DFT (r2SCAN) predicts that a dilute O solute in CmN (space group Fm-3m) has a ΔH_sol(O on N site) of -6.22 eV, a solution energy of O on the N site at saturation of 0.03 eV and a volume change per O atom substituting for N of 0.4 Å³.

DFT (r2SCAN) predicts that an interstitial C atom in HfNi₄Cd (space group F4̄3m, #216) has an interstitial carbon binding energy of -2.14 eV, an excess volume of the cell with one added C atom over the pristine cell of 11.7 Å³ and a net cell magnetic moment change ΔM for one added C atom of 0.00 μ_B.